First-principles data

cubic tricobalt tetraoxide by r2SCANh → energy of formation -1.50 eV/atom; vs experimental value: formation enthalpy = -891 kJ/mol
Mn₃Ta₂O₈ (space group I4₁/a) by r2SCANh (remark: in its own antiferromagnetic order) → net moment 0.00 μB/atom